Formula & Space group & System & Theory & Remark & Average volume per atom [Å³ per atom] \\
\hline
Au2Se3 & Fdd2, no. 43 & - & SevenNet-0 (machine-learned potential) & doubtful: it relaxed to a cell whose proportions differ from the given one's by over 8% & 26.1 \\
Hf3ZrN4 & C2/m, no. 12 & +1% axial strain in the [001] direction & PBEsol & - & 11.5 \\